DFT results

compound	space group	method	calculated smallest direct gap [eV]
Sn2SSe	Amm2	rVV10	0.506